Simulation summary

crystal & space group & case & method & remark & E$_{surf}$ [J/m^2] \\
\hline
Co5Ge3 & P63/mcm & (10-11) surface, 7.4 Å film & r2SCAN & - & 1.51 \\
Pb$_{3}$CdS$_{2}$Se$_{2}$(10-10) surface & R-3m, #166 & 3.6 Å film & LDA & doubtful: it includes the strain energy of another functional's geometry & 0.54 \\
Pd4Au3Al & I4/mmm & (100) surface, 8.2 Å film & PET-OMat-S (machine-learned potential) & - & 1.16 \\
ordered CdS$_{0.5}$Se$_{0.5}$(110) surface & I-42d, #122 & 8.4 Å film & HSE06 & - & 0.35 \\
NbMo$_{2}$Pt intermetallic & Ama2, #40 & (110) slab, 10.2 Å film & r²SCAN+SOC & doubtful: it includes the strain energy of another functional's geometry & 2.71 \\
Mo2Sb3 & C2/m & (100) surface, 5.9 Å film & r²SCAN+SOC & doubtful: it includes the strain energy of another functional's geometry & 0.57 \\
MnFe$_{2}$Ni$_{2}$ intermetallic & R-3m, #166 & (0001) slab, 12.0 Å film & r²SCAN+rVV10 & - & 2.68 \\
NbPt$_{3}$Al$_{2}$ intermetallic & P4/mmm, #123 & (101) slab, 10.9 Å film & LDA & doubtful: it includes the strain energy of another functional's geometry & 2.26 \\
V$_{2}$Rh$_{3}$ intermetallic & Immm, #71 & (110) slab, 6.5 Å film & PET-OMAD-S (machine-learned potential) & - & 2.26 \\
orthorhombic PdSi(110) surface & - & 4.4 Å film & HSE06 & doubtful: it includes the strain energy of another functional's geometry & 1.44 \\
BaIrRhSi2 & I-4m2 & (100) surface, 6.1 Å film & r2SCAN & - & 1.43 \\
Ni2AuInSb & P3m1 & (11-20) surface, 6.3 Å film & MACE-MPA-0 (machine-learned potential) & - & 0.79 \\
In4AlN5 & Cm & (010) surface, 6.9 Å film & HSE06 & - & 1.53 \\
LaCuIrGe2 & I-4m2 & (100) surface, 8.3 Å film & r²SCAN+SOC & - & 1.17 \\
lanthanum gallium germanide (LaGa$_{2}$Ge$_{2}$) & P-3m1, #164 & (11-20) slab, 8.8 Å film & HSE06 & doubtful: it includes the strain energy of another functional's geometry & 0.82 \\
potassium copper niobium selenide (K$_{2}$CuNbSe$_{4}$) & Fddd, #70 & (100) slab, 4.3 Å film & r2SCAN & doubtful: a missing or small moment may come from starting with too little spin, or none & 0.95 \\